Simulation summary

- CaZnTe2 (P-31m): r²SCAN+SOC (remark: doubtful: the cell and its end members may not have kept one structure) ΔH_mix relative to CaTe (P63/mmc) and ZnTe (P63/mmc) 85.55 meV per atom
- CaZn₅Te₆ (#162): HSE12 (remark: doubtful: the cell and its end members may not have kept one structure) ΔH_mix relative to CaTe (P63/mmc) and ZnTe (P63/mmc) 40.31 meV per atom